Calculated properties

## Fe2PtPd [P4/mmm, no. 123], +1.6% biaxial strain in the (001) plane
EAM (force field) results
volume: 13.0 Å³/atom